BaMnO$_3$ (barium manganite) (P6$_3$mc, #186), (0001)-plane biaxial strain: -0.75%; MACE-MPA-0 (machine-learned potential); strain energy: 0.980 meV per atom; average in-plane stress (tensile positive): -1.462 GPa
Ti$_3$MoCo$_2$ (Fmm2, #42), uniaxial strain ∥ [100]: +2%; SevenNet-0 (machine-learned potential); strain energy: 1.631 meV per atom; uniaxial stress σ (positive in tension): 1.830 GPa
SiO$_2$ (silica) (Fddd, #70), uniaxial [100] strain of +1%, laterally clamped; non-SCC DFTB (tight binding); strain energy: 0.798 meV per atom; uniaxial stress σ (positive in tension): 1.958 GPa
K4ZnP2 (C2221), +1.5% biaxial strain in the (001) plane; DFT (LDA); strain energy: 1.820 meV per atom; average in-plane stress (tensile positive): 0.681 GPa
MgZnO$_2$ (P4mm, #99), uniaxial strain ∥ [001]: +0.75%; PET-OMAD-S (machine-learned potential); strain energy: 0.306 meV per atom; uniaxial stress σ (positive in tension): 1.377 GPa
Pb$_4$SnSe$_5$ (I4/mmm, #139), +3% biaxial (001) strain at constant perpendicular cell length; PET-OMat-S (machine-learned potential); strain energy: 18.06 meV per atom; average in-plane stress (tensile positive): 3.068 GPa
Si$_2$GeO$_6$ (C2, #5), +2.4% biaxial (001) strain at constant perpendicular cell length; rigid-ion Morse (force field); strain energy: 3.503 meV per atom; average in-plane stress (tensile positive): 1.616 GPa
CoNiB2 (P21/m), -1.6% uniaxial strain along [001]; DFT-PBEsol; strain energy: 2.162 meV per atom; uniaxial stress σ (positive in tension): -5.651 GPa
defect chalcopyrite cadmium gallium selenide (I$\bar{4}$, #82), +1.5% biaxial (110) strain at constant perpendicular cell length; PET-OMat-S (machine-learned potential); strain energy: 2.957 meV per atom; average in-plane stress (tensile positive): 1.119 GPa
Mg$_2$ZnO$_3$ (P$\bar{3}$m1, #164), (0001)-plane biaxial strain: +1%; rigid-ion Morse (force field); strain energy: 2.054 meV per atom; average in-plane stress (tensile positive): 3.456 GPa
Cd$_4$Hg$_4$Te$_7$Se (P3m1, #156), (10$\bar{1}$0)-plane biaxial strain: +0.8%; SevenNet-l3i5 (machine-learned potential); strain energy: 0.724 meV per atom; average in-plane stress (tensile positive): 0.403 GPa
Cd$_2$Zn$_3$S$_5$ (R3m, #160), (11$\bar{2}$0)-plane biaxial strain: -2%; Stillinger-Weber (force field); strain energy: 8.512 meV per atom; average in-plane stress (tensile positive): -3.240 GPa
Rb3CuO2 (P21/c), +6.75% shear strain between [100] and [010]; PET-MAD-S 1.6 (machine-learned potential); strain energy: 4.034 meV per atom; shear stress: 0.802 GPa
HfTi$_6$C$_7$ (R$\bar{3}$m, #166), -4.5% biaxial (0001) strain at constant perpendicular cell length; GFN1-xTB (tight binding); strain energy: 86.74 meV per atom; average in-plane stress (tensile positive): -34.52 GPa
L12 PdCu$_3$, (111)-plane biaxial strain: -1%; PET-OMAD-S (machine-learned potential); strain energy: 2.396 meV per atom; average in-plane stress (tensile positive): -3.198 GPa
HfNF (F$\bar{4}$3m, #216), uniaxial [111] strain of -3.6%, laterally clamped; DFT (LDA); strain energy: 16.39 meV per atom; uniaxial stress σ (positive in tension): -13.34 GPa
Mg$_2$Zn$_2$SeTe$_3$ (Pm, #6), +3% biaxial (001) strain at constant perpendicular cell length; MACE-MPA-0 (machine-learned potential); strain energy: 15.27 meV per atom; average in-plane stress (tensile positive): 2.494 GPa
V2Nb3Ta2C7 (R3m), -2% uniaxial strain along [0001]; PET-OMat-S (machine-learned potential); strain energy: 5.271 meV per atom; uniaxial stress σ (positive in tension): -7.753 GPa
In$_3$GaTe$_4$ (I422, #97), (110)-plane biaxial strain: -1.5%; DFT (LDA); strain energy: 3.250 meV per atom; average in-plane stress (tensile positive): -1.259 GPa
NbWS$_4$, two-dimensional structure, strained +0.8% along both in-plane axes; MACE-MPA-0 (machine-learned potential); strain energy: 1.675 meV per atom; mean in-plane 2D stress (positive = tensile): 1.059 N/m
R8 Si (R-3), +1% uniaxial strain along [0001], other dimensions held; DFT-r2SCAN; strain energy: 0.827 meV per atom; uniaxial stress σ (positive in tension): 1.470 GPa
In$_4$Ga$_3$PAs$_6$ (R3m, #160), uniaxial strain ∥ [0001]: -0.5%; PET-OMat-S (machine-learned potential); strain energy: 0.206 meV per atom; uniaxial stress σ (positive in tension): -0.486 GPa
B$_3$NP$_2$ (P3m1, #156), uniaxial [11$\bar{2}$0] strain of +1.5%, laterally clamped; GFN1-xTB (tight binding); strain energy: 2.670 meV per atom; uniaxial stress σ (positive in tension): 5.586 GPa
BaSr$_2$Ti$_3$O$_9$ (P$\bar{3}$m1, #164), (0001)-plane biaxial strain: +2.25%; DFT-PBEsol; strain energy: 13.39 meV per atom; average in-plane stress (tensile positive): 7.951 GPa